Simulation summary

At the GGA-PBEsol level, monoclinic Sr2PtAs2 (No. 12) shows a resistivity ρ at 300 K of 92 micro-ohm cm.
At the GGA-PBEsol level, hexagonal CaGaGe (No. 194) shows a resistivity ρ at 300 K of 62 micro-ohm cm.